Task: estimate the binary-encounter-Bethe (BEB) theory on G0W0 levels//ωB97X-D3(BJ) result for gaseous Mo(EtCp)(CO)(NO) (name: carbonyl(ethylcyclopentadienyl)(nitrosyl)molybdenum) (remark: not checked against measurements).
Answer: electron-impact ionization rate coefficient (Maxwellian electrons, kT = 2 eV) 1.7e-15 m³/s, electron-impact ionization rate coefficient (Maxwellian electrons, kT = 3 eV) 9.6e-15 m³/s, electron-impact ionization rate coefficient (Maxwellian electrons, kT = 5 eV) 4.9e-14 m³/s and electron-impact ionization rate coefficient (Maxwellian electrons, kT = 10 eV) 2.2e-13 m³/s

Task: estimate the binary-encounter-Bethe (BEB) theory on G0W0 levels//ωB97X-D3(BJ) result for gaseous ZrFCl2 (name: dichlorofluorozirconium) (remark: not checked against measurements).
Answer: electron-impact ionization rate coefficient (Maxwellian electrons, kT = 2 eV) 3.5e-16 m³/s, electron-impact ionization rate coefficient (Maxwellian electrons, kT = 3 eV) 2.7e-15 m³/s, electron-impact ionization rate coefficient (Maxwellian electrons, kT = 5 eV) 1.7e-14 m³/s and electron-impact ionization rate coefficient (Maxwellian electrons, kT = 10 eV) 8.7e-14 m³/s

Task: estimate the binary-encounter-Bethe (BEB) theory on G0W0 levels//ωB97X-D3(BJ) result for gaseous HfCl(NMe2)3 (name: chlorotris(dimethylamido)hafnium) (remark: not checked against measurements).
Answer: electron-impact ionization rate coefficient (Maxwellian electrons, kT = 2 eV) 1.2e-15 m³/s, electron-impact ionization rate coefficient (Maxwellian electrons, kT = 3 eV) 8.5e-15 m³/s, electron-impact ionization rate coefficient (Maxwellian electrons, kT = 5 eV) 5e-14 m³/s and electron-impact ionization rate coefficient (Maxwellian electrons, kT = 10 eV) 2.5e-13 m³/s

Task: estimate the binary-encounter-Bethe (BEB) theory on G0W0 levels//ωB97X-D3(BJ) result for gaseous TaO(NH2)2 (name: diamidooxotantalum) (remark: not checked against measurements).
Answer: electron-impact ionization rate coefficient (Maxwellian electrons, kT = 2 eV) 6.1e-16 m³/s, electron-impact ionization rate coefficient (Maxwellian electrons, kT = 3 eV) 3.8e-15 m³/s, electron-impact ionization rate coefficient (Maxwellian electrons, kT = 5 eV) 2.1e-14 m³/s and electron-impact ionization rate coefficient (Maxwellian electrons, kT = 10 eV) 9.5e-14 m³/s

Q: What does binary-encounter-Bethe (BEB) theory on Hartree-Fock orbitals with an ωB97M-V threshold give for gaseous WClBr4 (name: tetrabromochlorotungsten) (remark: not checked against measurements; its ionization threshold is unsure)?
A: The electron-impact ionization rate coefficient (Maxwellian electrons, kT = 2 eV) is 5.6e-16 m³/s and the electron-impact ionization rate coefficient (Maxwellian electrons, kT = 3 eV) is 4.8e-15 m³/s.